Computed values

| Crystal | System | Theory | Remark | Result |
|---|---|---|---|---|
| reaction SiCl2OC(CH3)(CHC(CH3)(O))* → acac* + SiCl2* on Ni/Si-terminated NiSi(010) (axes b < a < c) | acac: acetylacetonate | optB88-vdW//rev-vdW-DF2 | not checked against measurements | ΔE$_r$ (each adsorbed species calculated separately) -0.60 eV |
| dissociation of adsorbed CCHCHCHCHC into 2 adsorbed CHCHC on Ru(10$\bar{1}$5) | - | r2SCAN+rVV10//rev-vdW-DF2 | not checked against measurements | ΔE$_r$ (each adsorbed species calculated separately) -0.26 eV |
| dehydrated a-SiO$_2$ (1.4 free OH nm⁻², strained and exposed Si) | reaction O-H* + GeCl4 → O-GeCl3* + HCl, 1.45 nm² supercell | ωB97M-V//r2SCAN+rVV10 | not checked against measurements; one patch of a glass that a learned potential made; the slab has a lower form | final-state energy with products adsorbed, relative to reactants at infinite separation -0.40 eV; reaction energy between isolated reactants and isolated products -0.14 eV; by-product desorption energy 0.26 eV |
| MoCl$_2$* + H* → MoCl* + HCl* on Si-terminated Mo$_3$Si(110) | - | rev-vdW-DF2 | this method puts whole depositions too far uphill | ΔE$_r$ (each adsorbed species calculated separately) 1.08 eV |
| bare copper(111) | reaction Hf(NMe2)4 → Hf(NMe2)3* + NMe2* (Hf(NMe2)4 = tetrakis(dimethylamido)hafnium) at a full inhibitor layer of HCOOH (bound by HCOOH → CHO2* + ½ H2; 6.7 per nm²), 1.48 nm² supercell | optB88-vdW//r2SCAN+rVV10 | not checked against measurements; the inhibitors move aside, over an unknown barrier | final-state energy with products adsorbed, relative to reactants at infinite separation -1.36 eV |
| the reaction CH2CCC* → CH2C* + C2* on Co/Si-terminated CoSi(100) | - | rev-vdW-DF2 | not checked against measurements | ΔE$_r$ (each adsorbed species calculated separately) 0.65 eV |
| Si(100)-(2×1) slab fully Cl-capped at the dimers, one Cl per dimer atom | etch step (*Ge)2SiCl2 → the surface without it + SiCl2(g) (SiCl2 leaving; once the site has reacted with 1 Cl2; Ge in place of two of the site's Si neighbours), 1.18 nm² surface cell | rev-vdW-DF2//r2SCAN+rVV10 | not checked against measurements; includes the strain of a crowded layer | energy change of the surface reaction up to the adsorbed products, without desorption 0.46 eV |
| N$_2$H$_4$* → 2 NH$_2$* on O-precovered Mo(110) (10.7 O/nm²) | surface cell area 1.12 nm² | r2SCAN+rVV10//rev-vdW-DF2 | not checked against measurements; the layer has a lower arrangement that the search missed | ΔE$_r$ (each adsorbed species calculated separately) -2.50 eV |
| SiHCH2CHCH2(ads) → SiCH2CHCH2(ads) + H(ads) on Si-terminated IrSi(011) (axes b < a < c) | - | r2SCAN+rVV10//rev-vdW-DF2 | not checked against measurements | ΔE$_r$ (each adsorbed species calculated separately) 0.13 eV |
| dissociation of Mo(NH)(PF3)3* into Mo(PF3)3* and NH* on Mo/N-terminated β-Mo2N(001) | - | rev-vdW-DF2 | this method puts whole depositions too far uphill | ΔE$_r$ (each adsorbed species calculated separately) 0.02 eV |
| β-Si$_3$N$_4$(0001) with mixed OH/NH termination (6.0 and 6.0 groups per nm², respectively) | reaction N-H* + hexyne → N-(hexyne·H)* (hexyne = 3-hexyne), 1.50 nm² supercell | rev-vdW-DF2//r2SCAN+rVV10 | not checked against measurements; the slab has a lower form | final-state energy with products adsorbed, relative to reactants at infinite separation -0.29 eV |
| reaction Al(CH3CH(CH2)CH3)(Me-amd)* → Al(Me-amd)* + CH3CH(CH2)CH3* on Al-terminated RuAl(100) | Me-amd: N,N'-dimethylacetamidinate | rev-vdW-DF2 | this method puts whole depositions too far uphill | ΔE$_r$ (each adsorbed species calculated separately) 0.35 eV |
| reaction CH$_3$C(CH)O* + O* → CH$_3$C(C)O* + OH* on the Co(0001) surface | - | RPBE//rev-vdW-DF2 | not checked against measurements | ΔE$_r$ (each adsorbed species calculated separately) 0.36 eV |
| breakdown of CNH already adsorbed on Si-terminated Mo$_5$Si$_3$(110) into NH* and adsorbed C | - | RPBE//rev-vdW-DF2 | not checked against measurements | ΔE$_r$ (each adsorbed species calculated separately) -0.39 eV |
| reaction cyclo[CH(SiH)CHCHCHCH]* → (Cp)* + SiH* on Si-terminated ZrSi2(021) (axes c < a < b) | - | r2SCAN+rVV10//rev-vdW-DF2 | not checked against measurements | ΔE$_r$ (each adsorbed species calculated separately) -0.48 eV |
| a-Al$_2$O$_3$ (7.2 OH/nm²) | reaction [C2H5O]* + Mo(NtBu)2(NMe2)2 → NMe2* + [C2H5O]Mo(NtBu)2(NMe2) (Mo(NtBu)2(NMe2)2 = bis(tert-butylimido)bis(dimethylamido)molybdenum) at a full inhibitor layer of ethanol (bound by EtOH + OH* → C2H5O* + H2O; 5.4 per nm²), less one molecule per cell,, 1.11 nm² supercell | ωB97M-V//r2SCAN+rVV10 | not checked against measurements; in the adsorbed product the ligand only bridges to the surface; one patch of a glass that a learned potential made; the slab has a lower form | final-state energy with products adsorbed, relative to reactants at infinite separation 0.00 eV |
| amorphous WO$_3$, OH coverage 4.1 nm⁻² (native WOx model) | reaction O-H* + HfCpCl3 → O-Hf(C5H5)Cl2* + HCl (HfCpCl3 = trichloro(cyclopentadienyl)hafnium), 1.46 nm² supercell | optB88-vdW//r2SCAN+rVV10 | not checked against measurements; one patch of a glass that a learned potential made | final-state energy with products adsorbed, relative to reactants at infinite separation -0.83 eV; reaction energy between isolated reactants and isolated products -0.73 eV; by-product desorption energy 0.10 eV |
| amorphous SiO$_2$ (OH/Si = 1/6, modeled as Si$_{36}$O$_{75}$H$_6$) | reaction Si-O + HF → Si-F + H-O of one molecule with one Si-O bond, site-averaged over 3 representative bonds | PBE0-D3(BJ) on r2SCAN+rVV10 geometries | the same calculation in r2SCAN+rVV10 missed its lab check on reaction energies; the glass is a bond-switching model; at some sites the attacked bond doesn't fully break | reaction energy relative to the gas-phase molecule and the pristine glass (negative = exothermic) 0.12 eV |
| clean a-HfO$_2$ | etch step F2(g) → 2 F (together on 1 Hf) (F2 breaking its F-F bond), 1.19 nm² surface cell | rev-vdW-DF2//r2SCAN+rVV10 | not checked against measurements; one patch of a glass that a learned potential made | reaction energy ΔE$_r$ from the isolated reactants to the product -3.62 eV |
| reaction W(CH$_3$)F$_5$* + H* → WF$_5$* + CH$_4$* on the W(110) surface | - | optB88-vdW//rev-vdW-DF2 | this method puts whole depositions too far uphill | ΔE$_r$ (each adsorbed species calculated separately) -0.83 eV |
| reaction IrCp(CO)2* + O* → Ir(cyclo[CCHCHCHCH])(CO)2* + OH* on Ir(111) | - | RPBE//rev-vdW-DF2 | this method puts whole depositions too far uphill | ΔE$_r$ (each adsorbed species calculated separately) -0.11 eV |
| the reaction CH3OH* → CH3O* + H* on Al-terminated γ-TiAl(110) | - | optB88-vdW//rev-vdW-DF2 | not checked against measurements | ΔE$_r$ (each adsorbed species calculated separately) -1.31 eV |
| hydroxylated monoclinic ZrO2(-111), with 4.5 bridging OH per nm² | reaction butanal → C4H7O* + H* (as an enolate), 1.33 nm² cell | rev-vdW-DF2//r2SCAN+rVV10 | not checked against measurements | final-state energy with products adsorbed, relative to reactants at infinite separation -0.76 eV |
| the reaction AlH(CH3)2Cl* → AlH(CH3)2* + Cl* on Al-terminated Al3Ta(110) | - | RPBE//rev-vdW-DF2 | this method puts whole depositions too far uphill | ΔE$_r$ (each adsorbed species calculated separately) 0.00 eV |